First-principles data

TaN (P-6m2), one P atom captured by the Ta monovacancy; r2SCAN+rVV10 on rescaled r2SCAN geometries (remark: not checked against measurements; the small cell strains the interstitial, raising its energy); base-10 logarithm of the number of vacancies per host atom needed to bind half of the phosphorus atoms at 100 °C -80.1; base-10 logarithm of the number of vacancies per host atom needed to bind half of the phosphorus atoms at 400 °C -44.8; base-10 logarithm of the number of vacancies per host atom needed to bind half of the phosphorus atoms at 800 °C -28.4